DFT results

When the (100) surface of Ti$_3$In [Pmmn, No. 59] (11.8-Å-thick slab) is calculated with optB86b-vdW, the density of states within about 0.2 eV of the Fermi level is 1.259 states/eV per atom.
We ran DFT (PBEsol) on the (001) surface of η-AuSn$_4$ [Ccce, No. 68] (6.5-Å-thick slab) (remark: doubtful) and found that its density of states within about 0.2 eV of the Fermi level is 0.559 states/eV per atom.
When ZrCuGa [P-6m2, No. 187] is calculated with DFT (r2SCAN), the density of states within about 0.2 eV of the Fermi level is 0.282 states/eV per atom.
We ran DFT-LDA on the (010) surface of InGa4Al [C2/m] (9.6 Å film) (remark: doubtful) and found that its density of states within about 0.2 eV of the Fermi level is 0.343 states/eV per atom.
We ran optPBE-vdW on Mn$_2$CoSn [F-43m, No. 216] (remark: doubtful) and found that its density of states within about 0.2 eV of the Fermi level is 1.014 states/eV per atom, its mean Fermi velocity is 1.106 10⁵ m/s, its spin polarisation near the Fermi level is 89.53 % and its largest spin moment on one atom is 2.917 μB.
We ran DFT (r2SCAN) on the (100) surface of TiAlN [I-4m2] (8.3 Å film) and found that its density of states within about 0.2 eV of the Fermi level is 0.572 states/eV per atom.
We ran r2SCAN+SOC on the (100) surface of CaRu$_2$C$_2$ [I4/mmm, No. 139] (7.5-Å-thick slab) and found that its density of states within about 0.2 eV of the Fermi level is 0.315 states/eV per atom.
We ran DFT-LDA on the (100) surface of Fe2Pt3 [Fdd2] (4.6 Å film) and found that its density of states within about 0.2 eV of the Fermi level is 1.003 states/eV per atom, its spin polarisation near the Fermi level is -56.99 % and its largest spin moment on one atom is 3.123 μB.
We ran DFT (r2SCAN) on the (11-20) surface of CaY3 [P-6m2] (3.6 Å film) (remark: doubtful: the cells may differ in a second way, such as a distortion that only some of them made, so their differences needn't come from the stated change) and found that its density of states within about 0.2 eV of the Fermi level is 2.291 states/eV per atom.
When BaMnN3 [Cmcm] is calculated with hybrid DFT (HSE06), the density of states within about 0.2 eV of the Fermi level is 0.252 states/eV per atom.
We ran WC on a two-dimensional (2D) nanosheet of monoclinic Mo2ReSe6 [No. 8] (1 ML) and found that its density of states within about 0.2 eV of the Fermi level is 0.503 states/eV per atom.
When RbEuS$_2$ [R-3m, No. 166] is calculated with DFT (r2SCAN), the density of states within about 0.2 eV of the Fermi level is 0.555 states/eV per atom, the mean Fermi velocity is 1.429 10⁵ m/s, the spin polarisation near the Fermi level is 99.99 % and the largest spin moment on one atom is 6.100 μB.
When the (010) face of monoclinic Zr2TiRuN4 [No. 11] (4.8 Å thick) is calculated with DFT (PBEsol), the density of states within about 0.2 eV of the Fermi level is 0.476 states/eV per atom.
We ran DFT (PBEsol) on the (100) surface of Ti$_2$TaW$_2$Mo$_4$ [C2/m, No. 12] (19.1-Å-thick slab) and found that its density of states within about 0.2 eV of the Fermi level is 0.831 states/eV per atom.
We ran vdW-DF3-opt1 on Au$_3$Cu$_2$Zn$_3$ [P-62m, No. 189] and found that its density of states within about 0.2 eV of the Fermi level is 0.276 states/eV per atom.
We ran WC on the (0001) surface of Mg$_2$Ga [P6$_3$/mmc, No. 194] (14.4-Å-thick slab) and found that its density of states within about 0.2 eV of the Fermi level is 0.397 states/eV per atom.